DFT results

Nb₃Mo₃SnGe (niobium molybdenum tin germanide) in No. 146, antimony substitutional on tin (Sb_Sn), substituted fraction x = 1/4 | r2SCAN | density of states within about 0.4 eV of the Fermi level 0.422 states/eV per atom